DFT results

[LDA] Y3Si (Pnma), (010) surface, 9.0 Å film: density of states within about 0.2 eV of the Fermi level = 1.238 states/eV per atom
[r2SCAN+rVV10] monoclinic Al4O7Sr (C2/c), Cd at the Al position (site 1 of 2), 1-in-16 replacement: net spin moment of the cell = 1 μB, largest spin moment on one atom = 0.543 μB